{"formula": "(1 1 0) ZrRhZnIn surface", "sg": "F-43m", "case": "film 6.9 angstroms in thickness", "xc": "GGA-PBEsol", "E_vac − EF [eV]": 4.19}
{"formula": "(1 0 1) Sc3ZnAl2 surface", "sg": "P4/mmm", "case": "film 12.5 angstroms in thickness", "xc": "GGA-PBEsol", "E_vac − EF [eV]": 3.68}